Simulation summary

SnFBr [No. 11] by HSEsol -> calculated E_gap 3.24 eV